At the DFT-PBEsol level, Cu/V(110) (single adatom) shows a nearest-neighbour distance to V at the preferred adsorption site of 2.43 Å, an adatom height at the lowest-energy site, relative to the outermost atom of the clean surface of 1.88 Å, a q_Bader at the most stable adsorption site of -0.42 e and an abs(μ_spin) on the adatom (Hirshfeld, lowest site) of 0.00 μ_B.